Calculated properties

crystal & symmetry & system & functional & ΔV/V [%] \\
\hline
Pb2Si4CGe5 & P3m1 & at 1.5 GPa & r2SCAN+rVV10 & -2.733 \\
HfZrBr3Cl3 & P31m & at 0.5 gigapascals & PBE+D3(BJ) & -3.419 \\